DFT results

At the r2SCAN level, Ni at the Ir position (next to 1 Fe and 7 Ga) in FeIr6Ga5 [C2/m] (1 in every 12 substituted) shows a DOS near EF (about ±0.4 eV) of 0.362 states/eV per atom, a spin polarisation in the vicinity of the Fermi level of -12.41 %, a net spin magnetic moment per cell of 7.63 μ_B and a maximum spin magnetic moment on a single atom of 3.389 μ_B.
At the PBEsol level, Cu at the Ni position (site 1 of 3) in Cr3Ni5 [Cmmm] (1 in every 20 substituted) (remark: doubtful) shows a DOS near EF (about ±0.4 eV) of 1.212 states/eV per atom, a spin polarisation in the vicinity of the Fermi level of 34.23 %, a net spin magnetic moment per cell of 8.371 μ_B and a maximum spin magnetic moment on a single atom of 1.649 μ_B.
According to r2SCAN, P at the Ge position in Si7C5Ge2 [Imm2] (1 in every 4 substituted) has a DOS near EF (about ±0.4 eV) of 0.091 states/eV per atom.
According to r2SCAN+SOC, BaCuSi [P4/nmm] has a DOS near EF (about ±0.4 eV) of 0.510 states/eV per atom.
According to v2-sregTM, a neutral Sc-on-Al antisite (12-fold site) in ScFeAl5 [P4/mmm] (28-atom cell) (remark: doubtful: the average over energy may be far from the value at the Fermi level itself, and can even change the other way) has a DOS near EF (about ±0.4 eV) of 0.499 states/eV per atom.
At the HSE06 level, the neutral Cu vacancy (site 2 of 3) in LaNi6Cu6 [C2/m] (26-atom simulation cell) shows a DOS near EF (about ±0.4 eV) of 0.395 states/eV per atom.
According to PBEsol, Ag2GeO3 [Cmc21] has a DOS near EF (about ±0.4 eV) of 0.154 states/eV per atom.
At the PBEsol level, neutral N at an interstitial site in ordered Mg0.5Zn0.5Sc [P4mm] (32-atom simulation cell) shows a DOS near EF (about ±0.4 eV) of 0.926 states/eV per atom.
According to LDA, Ni at the Mg position (11-fold site) in β′-Mg9Si5 (1 in every 18 substituted) has a DOS near EF (about ±0.4 eV) of 0.257 states/eV per atom.
At the HSE06 level, a neutral native Cu interstitial in La2AuCu2 [P4/mbm] (30-atom simulation cell) shows a DOS near EF (about ±0.4 eV) of 0.597 states/eV per atom.
According to HSE12, a neutral Hf vacancy (17-fold site) in Hf5Ge3N [P63/mcm] (36-atom cell) has a DOS near EF (about ±0.4 eV) of 0.320 states/eV per atom.
According to r2SCAN+SOC, TiPtPd [Pnma] has a DOS near EF (about ±0.4 eV) of 0.588 states/eV per atom.